Calculated properties

Within HSE06, orthorhombic Li2GeS3 (Imm2) is found to have a median photon energy hν for optical transitions of 7.434 eV.
Within LDA, tetragonal Mg2AgGaS4 (I-42m) is found to have a median photon energy hν for optical transitions of 6.087 eV.